Relaxed structures from a DFT study of Cd on Al's site at the Sb core of the 30° Shockley partial in AlSb (F-43m)

They can include metastable forms and reference structures, such as a clean host or a free molecule. Learned potentials proposed many of the starting structures, and made any amorphous part.

The defect in the dipole's cell (Al287CdSb288, charge +1), relaxed in r2SCAN:
576
Lattice="23.3494 -21.4254 1.0394 22.1577 21.4254 -0.9375 0 0 17.4789" pbc="T T T"
Sb 13.609 10.249 -0.408
Al 16.15 11.127 -0.271
Al 31.296 11.137 -0.324
Sb 18.722 6.675 -0.222
Sb 26.309 6.667 -0.181
Al 21.25 7.555 -0.183
Al 28.825 7.552 -0.236
Sb 21.225 10.233 -0.198
Sb 28.79 10.223 -0.241
Al 23.75 11.117 -0.19
Sb 16.182 13.812 -0.24
Sb 23.752 13.795 -0.15
Al 18.72 14.694 -0.164
Al 26.27 14.685 -0.18
Al 26.385 3.994 -0.12
Sb 18.792 17.374 -0.065
Sb 26.296 17.36 -0.092
Al 24.003 0.431 0.036
Al 21.33 18.281 -0.041
Al 16.552 0.432 0.063
Sb 14.136 -0.55 0.2
Al 14.164 -3.189 0.34
Al 29.275 -3.119 0.252
Sb 34.466 -3.912 0.414
Al 11.687 -6.865 0.514
Al 34.445 -6.617 0.52
Sb 11.717 -4.241 0.53
Sb 9.136 -7.636 0.647
Al 6.641 -3.152 0.777
Al 37.024 -3.072 0.908
Sb 6.655 -0.462 0.968
Al 4.222 0.49 1.063
Sb 44.9 -0.463 1.171
Al 42.401 0.446 1.241
Sb 4.605 3.145 1.319
Sb 37.199 -0.413 1.381
Al 7.181 4.009 1.383
Sb 7.238 6.691 1.492
Al 37.582 4.077 1.621
Sb 37.625 6.738 1.666
Al 9.787 7.558 1.694
Sb 12.428 3.05 1.789
Sb 35.077 3.25 1.816
Al 32.589 7.616 1.812
Sb 32.57 10.274 1.838
Al 12.343 11.169 1.753
Al 14.951 3.987 1.93
Sb 14.902 6.671 1.853
Sb 30.096 6.676 1.941
Al 17.437 7.558 1.948
Sb 17.425 10.24 1.926
Al 30.162 4.001 2.007
Sb 22.522 6.669 2.01
Al 25.044 7.552 2.004
Sb 25.011 10.226 1.991
Al 19.957 11.123 1.984
Al 27.53 11.11 1.951
Sb 19.975 13.803 2.025
Sb 27.52 13.781 1.987
Al 22.502 14.693 2.044
Sb 10.413 -0.686 2.051
Sb 32.747 -0.457 2.119
Sb 20.069 3.11 2.056
Sb 27.655 3.106 2.069
Al 22.591 3.994 2.075
Sb 22.557 17.372 2.141
Al 25.08 18.28 2.117
Sb 25.308 -0.459 2.215
Al 20.251 0.441 2.246
Al 27.818 0.434 2.179
Sb 17.751 -0.453 2.296
Al 12.816 0.419 2.254
Sb 20.403 -18.3 2.4
Al 22.922 -17.389 2.356
Sb 22.997 -14.715 2.445
Al 22.997 -6.689 2.45
Sb 22.934 -4.015 2.373
Al 17.883 -3.127 2.412
Al 25.456 -3.131 2.378
Al 17.978 -13.808 2.512
Al 25.526 -13.823 2.45
Sb 17.984 -11.138 2.54
Sb 25.552 -11.145 2.483
Al 28.085 -10.261 2.528
Al 20.5 -10.249 2.488
Sb 20.477 -7.576 2.469
Sb 28.077 -7.582 2.498
Sb 15.394 -4.067 2.528
Sb 30.568 -4.012 2.477
Al 33.094 -3.081 2.532
Al 15.433 -6.73 2.569
Al 30.609 -6.689 2.578
Al 10.403 -3.295 2.645
Al 35.057 0.713 2.631
Sb 33.163 -11.172 2.685
Al 12.94 -10.295 2.685
Sb 12.926 -7.636 2.721
Sb 35.716 -7.557 2.735
Al 7.874 -6.761 2.846
Sb 7.884 -4.099 2.911
Al 38.263 -6.706 2.974
Al 8.146 0.449 3.023
Sb 38.326 -4.024 3.071
Al 40.886 -3.148 3.165
Sb 3.06 -0.463 3.254
Al 0.575 0.46 3.312
Sb 41.153 -0.477 3.407
Al 38.654 0.396 3.52
Sb 8.495 3.08 3.557
Sb 38.805 3.097 3.759
Al 11.081 3.9 3.911
Sb 11.071 6.609 3.901
Al 36.371 7.606 3.872
Al 33.874 4.174 4.011
Sb 33.833 6.812 4.004
Al 13.605 7.545 4.015
Sb 13.609 10.243 3.962
Al 31.311 11.136 4.042
Sb 18.718 6.67 4.149
Al 28.834 7.565 4.13
Sb 28.798 10.237 4.127
Al 16.147 11.129 4.1
Sb 16.171 13.816 4.134
Sb 16.248 3.104 4.16
Sb 31.43 3.103 4.18
Al 18.782 3.992 4.224
Al 26.387 3.996 4.247
Sb 26.319 6.671 4.186
Al 21.248 7.554 4.187
Sb 21.227 10.233 4.17
Al 23.753 11.121 4.179
Sb 23.765 13.801 4.217
Al 18.71 14.694 4.211
Al 26.288 14.694 4.188
Al 31.527 0.407 4.329
Sb 23.875 3.107 4.269
Sb 18.771 17.374 4.318
Sb 26.341 17.374 4.271
Al 21.306 18.278 4.337
Sb 21.551 -0.456 4.416
Sb 29.026 -0.461 4.408
Al 16.405 0.438 4.438
Al 24.051 0.437 4.394
Sb 24.163 -18.289 4.54
Al 26.702 -17.383 4.549
Al 19.147 -17.401 4.598
Sb 26.782 -14.707 4.641
Al 21.737 -13.823 4.637
Sb 24.265 -7.58 4.643
Sb 19.161 -4.024 4.589
Sb 26.736 -4.023 4.585
Al 21.67 -3.129 4.553
Al 29.261 -3.124 4.628
Sb 13.876 -0.479 4.563
Sb 19.22 -14.723 4.681
Al 29.324 -13.824 4.705
Sb 21.757 -11.146 4.671
Sb 29.361 -11.14 4.726
Al 16.729 -10.269 4.742
Al 24.282 -10.256 4.664
Sb 16.711 -7.604 4.735
Al 19.218 -6.696 4.659
Al 26.794 -6.697 4.669
Al 14.103 -3.148 4.683
Sb 14.22 -11.166 4.839
Al 31.901 -10.248 4.845
Sb 31.917 -7.554 4.787
Sb 34.485 -3.909 4.779
Al 11.633 -6.705 4.89
Al 34.452 -6.616 4.886
Sb 11.596 -4.014 4.912
Sb 9.133 -7.622 5.016
Al 6.71 -3.158 5.14
Al 35.115 0.712 5.245
Al 37.065 -3.105 5.259
Sb 6.959 -0.475 5.26
Al 4.438 0.456 5.385
Sb 44.813 -0.464 5.573
Sb 37.432 -0.48 5.73
Al 42.318 0.449 5.652
Sb 4.637 3.129 5.677
Al 7.199 4.002 5.739
Sb 7.249 6.685 5.848
Al 37.607 4.078 5.96
Sb 37.635 6.738 6.038
Sb 35.119 3.228 6.143
Al 9.798 7.545 6.05
Al 12.342 11.17 6.121
Sb 12.394 3.044 6.197
Sb 14.894 6.658 6.229
Al 32.584 7.626 6.215
Sb 32.57 10.283 6.221
Al 14.941 3.971 6.316
Al 30.153 4.007 6.345
Sb 30.091 6.682 6.31
Al 17.432 7.551 6.319
Sb 17.423 10.234 6.293
Al 27.531 11.109 6.322
Sb 20.082 3.113 6.425
Sb 27.648 3.107 6.439
Al 22.602 3.996 6.444
Sb 22.527 6.671 6.377
Al 25.048 7.553 6.369
Sb 25.012 10.227 6.36
Al 19.957 11.119 6.352
Sb 19.98 13.799 6.389
Sb 27.518 13.78 6.362
Al 22.508 14.693 6.408
Sb 32.962 -0.397 6.475
Sb 22.569 17.372 6.498
Al 25.094 18.285 6.47
Sb 17.77 -0.459 6.583
Sb 25.284 -0.463 6.606
Al 20.267 0.443 6.569
Al 27.781 0.435 6.58
Al 22.908 -17.387 6.731
Sb 20.384 -18.298 6.775
Sb 22.99 -14.712 6.818
Al 25.518 -13.813 6.824
Sb 20.479 -7.579 6.847
Al 22.998 -6.693 6.825
Sb 15.388 -4.048 6.847
Sb 22.935 -4.019 6.752
Sb 30.592 -3.986 6.841
Al 17.886 -3.131 6.76
Al 25.454 -3.133 6.753
Al 12.666 0.423 6.79
Al 17.986 -13.811 6.881
Sb 17.99 -11.144 6.919
Sb 25.551 -11.136 6.853
Al 20.503 -10.251 6.863
Al 28.086 -10.25 6.899
Sb 28.086 -7.57 6.867
Al 15.435 -6.719 6.913
Al 30.619 -6.668 6.944
Al 33.124 -3.046 6.888
Sb 33.167 -11.181 7.047
Al 12.941 -10.296 7.023
Sb 12.931 -7.637 7.019
Sb 35.711 -7.557 7.107
Al 7.872 -6.766 7.225
Al 10.38 -3.281 7.209
Sb 7.866 -4.106 7.317
Al 38.256 -6.703 7.355
Sb 38.306 -4.019 7.469
Al 40.863 -3.139 7.549
Sb 3.122 -0.455 7.54
Al 0.626 0.46 7.625
Al 8.002 0.483 7.568
Sb 10.372 -0.662 7.815
Sb 41.055 -0.461 7.833
Sb 8.463 3.114 7.949
Al 38.549 0.47 7.979
Sb 38.786 3.144 8.145
Al 36.367 7.614 8.239
Al 11.063 3.924 8.312
Sb 11.063 6.627 8.274
Sb 13.61 10.248 8.33
Al 33.872 4.055 8.356
Sb 33.858 6.725 8.363
Al 13.602 7.551 8.388
Al 31.299 11.14 8.415
Sb 16.276 3.111 8.531
Sb 31.395 3.132 8.539
Sb 18.728 6.682 8.518
Al 28.828 7.555 8.503
Sb 21.229 10.237 8.541
Sb 28.793 10.227 8.498
Al 16.151 11.126 8.468
Al 23.754 11.121 8.548
Sb 16.182 13.811 8.499
Al 31.611 0.47 8.619
Sb 23.874 3.106 8.643
Al 18.799 4.007 8.591
Al 26.388 3.997 8.62
Sb 26.312 6.67 8.557
Al 21.256 7.56 8.556
Sb 23.757 13.799 8.588
Al 18.72 14.694 8.575
Al 26.276 14.689 8.559
Sb 26.303 17.365 8.644
Sb 29.104 -0.451 8.746
Sb 18.793 17.373 8.674
Al 21.33 18.28 8.699
Sb 14.128 -0.493 8.839
Sb 21.509 -0.454 8.785
Al 24.015 0.434 8.772
Al 16.582 0.452 8.774
Sb 24.175 -18.289 8.898
Al 26.713 -17.386 8.903
Al 21.655 -3.126 8.921
Al 19.145 -17.396 8.979
Sb 26.787 -14.71 9
Al 21.737 -13.821 9.012
Sb 21.762 -11.144 9.044
Al 24.286 -10.253 9.038
Sb 24.273 -7.577 9.015
Al 19.204 -6.693 9.028
Al 26.801 -6.691 9.039
Sb 19.143 -4.018 8.957
Sb 26.748 -4.014 8.955
Al 14.152 -3.173 9.044
Al 29.276 -3.118 8.992
Sb 19.22 -14.719 9.058
Al 29.33 -13.832 9.067
Sb 29.362 -11.146 9.091
Al 16.716 -10.264 9.107
Sb 16.692 -7.594 9.097
Sb 14.197 -11.142 9.211
Al 31.898 -10.247 9.203
Sb 31.912 -7.554 9.153
Sb 34.465 -3.911 9.153
Al 11.692 -6.864 9.252
Al 34.445 -6.615 9.257
Sb 11.717 -4.235 9.265
Sb 9.141 -7.631 9.386
Al 6.65 -3.148 9.517
Al 37.023 -3.071 9.647
Sb 6.703 -0.456 9.687
Al 4.254 0.488 9.791
Sb 44.899 -0.464 9.913
Al 42.401 0.446 9.982
Sb 37.196 -0.412 10.121
Sb 4.609 3.146 10.055
Al 7.181 4.015 10.129
Sb 7.238 6.697 10.226
Al 37.581 4.078 10.362
Sb 37.626 6.738 10.408
Al 9.785 7.574 10.414
Sb 12.438 3.074 10.546
Al 12.344 11.175 10.489
Sb 35.077 3.251 10.557
Sb 14.909 6.682 10.595
Al 32.59 7.619 10.551
Sb 32.572 10.279 10.577
Sb 10.455 -0.66 10.738
Al 14.966 4 10.681
Al 30.163 4.003 10.747
Sb 22.527 6.673 10.749
Sb 30.097 6.678 10.681
Al 17.444 7.565 10.69
Al 25.048 7.557 10.742
Sb 17.428 10.246 10.666
Sb 25.015 10.231 10.73
Al 19.961 11.126 10.723
Al 27.534 11.116 10.691
Sb 27.526 13.788 10.726
Sb 20.078 3.115 10.8
Sb 27.656 3.107 10.809
Al 22.599 3.999 10.815
Sb 19.978 13.807 10.764
Al 22.506 14.696 10.782
Sb 32.745 -0.457 10.86
Al 27.818 0.435 10.92
Sb 22.563 17.374 10.879
Al 25.087 18.282 10.856
Sb 17.766 -0.452 11.006
Sb 25.308 -0.458 10.958
Al 12.859 0.441 10.962
Al 20.261 0.445 10.967
Sb 20.403 -18.3 11.14
Al 22.922 -17.389 11.097
Sb 22.935 -4.014 11.115
Al 17.884 -3.126 11.141
Al 25.456 -3.129 11.119
Sb 22.998 -14.715 11.186
Al 25.526 -13.822 11.192
Sb 25.553 -11.145 11.224
Al 20.501 -10.248 11.23
Sb 20.478 -7.575 11.211
Sb 28.077 -7.582 11.238
Al 22.998 -6.688 11.19
Sb 15.39 -4.051 11.236
Sb 30.568 -4.011 11.218
Al 17.978 -13.807 11.254
Sb 17.985 -11.138 11.283
Al 28.085 -10.26 11.268
Al 15.431 -6.719 11.29
Al 30.609 -6.688 11.317
Al 33.093 -3.08 11.271
Sb 33.162 -11.159 11.411
Al 12.939 -10.284 11.426
Al 10.413 -3.271 11.381
Al 35.055 0.714 11.371
Sb 12.924 -7.622 11.465
Sb 35.716 -7.552 11.473
Al 7.881 -6.752 11.586
Sb 7.895 -4.089 11.649
Al 38.264 -6.703 11.712
Sb 38.326 -4.022 11.81
Al 8.18 0.466 11.753
Al 40.886 -3.147 11.904
Sb 3.082 -0.46 11.982
Al 0.591 0.459 12.046
Sb 41.151 -0.477 12.146
Al 38.652 0.397 12.259
Sb 8.507 3.098 12.293
Sb 38.806 3.097 12.499
Sb 11.065 6.662 12.618
Al 36.371 7.611 12.611
Al 11.082 3.969 12.652
Sb 33.833 6.815 12.743
Sb 13.613 10.258 12.699
Al 33.873 4.177 12.751
Al 13.609 7.562 12.755
Al 16.151 11.138 12.839
Al 31.314 11.143 12.781
Sb 16.252 3.11 12.906
Sb 31.43 3.104 12.92
Sb 18.723 6.677 12.89
Sb 26.32 6.672 12.925
Al 21.252 7.558 12.926
Al 28.835 7.568 12.869
Sb 21.23 10.237 12.91
Sb 28.8 10.24 12.866
Al 23.756 11.124 12.918
Sb 16.174 13.824 12.873
Al 18.713 14.698 12.95
Al 26.29 14.697 12.927
Sb 23.875 3.108 13.011
Al 18.782 3.998 12.965
Al 26.387 3.997 12.987
Sb 23.768 13.804 12.956
Sb 26.346 17.378 13.01
Sb 29.025 -0.462 13.15
Al 16.427 0.434 13.145
Al 24.042 0.437 13.134
Al 31.525 0.408 13.07
Sb 18.774 17.377 13.056
Al 21.31 18.28 13.074
Sb 13.942 -0.481 13.21
Sb 21.538 -0.452 13.154
Sb 24.167 -18.289 13.278
Al 19.147 -17.4 13.338
Al 26.706 -17.384 13.289
Sb 19.153 -4.017 13.328
Sb 26.735 -4.022 13.327
Al 21.663 -3.125 13.29
Sb 19.221 -14.722 13.423
Sb 26.786 -14.708 13.38
Al 21.738 -13.822 13.378
Al 29.328 -13.824 13.446
Sb 21.757 -11.144 13.412
Al 24.282 -10.255 13.405
Sb 24.265 -7.578 13.384
Al 19.214 -6.69 13.397
Al 26.794 -6.697 13.41
Al 14.113 -3.126 13.397
Al 29.261 -3.124 13.369
Sb 29.363 -11.14 13.465
Al 16.726 -10.257 13.478
Sb 16.703 -7.588 13.467
Sb 31.918 -7.554 13.525
Sb 34.486 -3.908 13.518
Sb 14.219 -11.159 13.578
Al 31.903 -10.248 13.581
Al 11.631 -6.668 13.631
Al 34.452 -6.614 13.625
Sb 11.594 -3.97 13.665
Sb 9.137 -7.614 13.756
Al 6.718 -3.154 13.88
Al 37.065 -3.104 13.998
Sb 6.982 -0.472 13.993
Al 35.115 0.714 13.986
Al 4.455 0.455 14.119
Sb 44.821 -0.463 14.305
Al 42.323 0.449 14.387
Sb 4.642 3.128 14.415
Sb 37.431 -0.479 14.469
Al 7.204 3.998 14.483
Sb 7.253 6.684 14.587
Al 37.607 4.08 14.699
Sb 37.635 6.74 14.776
Al 9.799 7.554 14.791
Sb 12.371 3.155 14.883
Sb 35.119 3.23 14.882
Al 12.343 11.173 14.862
Al 14.914 3.996 15.042
Sb 14.907 6.683 14.966
Sb 30.091 6.683 15.049
Al 32.584 7.629 14.954
Sb 17.429 10.247 15.032
Sb 32.569 10.286 14.96
Al 30.152 4.008 15.084
Sb 22.524 6.668 15.117
Al 25.046 7.55 15.109
Al 17.439 7.566 15.059
Sb 25.008 10.223 15.099
Al 19.962 11.125 15.091
Al 27.527 11.103 15.062
Sb 19.983 13.805 15.129
Sb 27.51 13.772 15.102
Al 22.51 14.696 15.147
Sb 32.962 -0.397 15.215
Sb 20.075 3.111 15.167
Sb 27.647 3.107 15.179
Al 22.596 3.993 15.184
Sb 22.571 17.375 15.237
Al 25.096 18.286 15.21
Sb 17.749 -0.453 15.332
Sb 25.276 -0.462 15.347
Al 20.249 0.44 15.313
Al 27.775 0.434 15.32
Sb 20.387 -18.298 15.514
Al 22.911 -17.388 15.47
Sb 22.928 -4.016 15.491
Al 17.874 -3.124 15.499
Al 25.449 -3.133 15.493
Cd 12.658 0.449 15.517
Sb 22.993 -14.712 15.557
Al 17.985 -13.804 15.619
Al 25.521 -13.814 15.563
Sb 25.554 -11.137 15.593
Al 28.088 -10.252 15.64
Al 20.502 -10.247 15.601
Sb 20.474 -7.574 15.586
Sb 28.087 -7.571 15.607
Al 15.43 -6.702 15.65
Al 22.994 -6.69 15.564
Sb 15.373 -4.032 15.583
Sb 30.593 -3.989 15.582
Al 33.125 -3.047 15.629
Sb 17.986 -11.135 15.656
Al 30.621 -6.672 15.685
Sb 33.167 -11.174 15.788
Al 12.939 -10.286 15.759
Sb 12.926 -7.625 15.755
Sb 35.712 -7.553 15.847
Al 7.863 -6.776 15.964
Al 10.355 -3.26 15.979
Al 38.257 -6.701 16.095
Sb 7.854 -4.122 16.059
Sb 38.307 -4.017 16.208
Al 40.865 -3.137 16.288
Sb 3.126 -0.453 16.273
Al 7.974 0.46 16.339
Al 0.629 0.459 16.36
Sb 10.31 -0.676 16.643
Sb 41.059 -0.459 16.569
Al 38.552 0.47 16.717
Sb 8.458 3.099 16.689
Sb 38.788 3.145 16.883
Al 11.057 3.935 17.02
Sb 11.054 6.638 17.023
Al 36.367 7.616 16.976
Al 33.872 4.056 17.095
Sb 33.857 6.726 17.102
Al 13.598 7.551 17.124
Sb 16.25 3.096 17.257
Sb 31.395 3.132 17.278
Al 18.774 3.996 17.327
Al 31.61 0.469 17.357
Sb 23.869 3.104 17.383
Sb 21.492 -0.453 17.533
Sb 29.103 -0.452 17.483
Sb 24.176 -18.29 17.637
Al 26.715 -17.388 17.642
Al 19.147 -17.395 17.716
Sb 26.79 -14.711 17.739
Al 21.738 -13.82 17.75
Sb 19.133 -4.013 17.698
Sb 26.746 -4.015 17.693
Al 21.647 -3.125 17.662
Sb 19.22 -14.717 17.794
Al 29.335 -13.835 17.807
Sb 21.761 -11.143 17.781
Sb 29.364 -11.149 17.832
Al 16.713 -10.256 17.846
Al 24.285 -10.253 17.775
Sb 16.684 -7.584 17.837
Sb 24.271 -7.576 17.752
Al 19.199 -6.688 17.769
Al 26.8 -6.691 17.777
Sb 14.196 -11.14 17.945
Sb 31.914 -7.558 17.896
Al 31.901 -10.254 17.95
